DFT results

BaPd6Ge4 (barium palladium germanide) (P-6m2) was studied in optB88-vdW, where its density of states within about 0.4 eV of the Fermi energy equals 0.443 states/eV per atom.
intermetallic Ba5Zn3Cd3 (P-6m2) was studied in HSE (remark: doubtful: it includes the strain energy of another functional's geometry), where its mixing energy relative to Ba5Zn6 and Ba5Cd6 in the P-6m2 structure equals -5.315 meV per atom.